formula & symmetry & method & B$_0$ [GPa] \\
\hline
Au1 K2 Li1 S2 & C2/m, #12 & SevenNet-l3i5 (machine-learned potential) & 14 \\
As4 Mg3 Mo1 & Pmn2$_1$, #31 & PET-OMAD-S (machine-learned potential) & 48 \\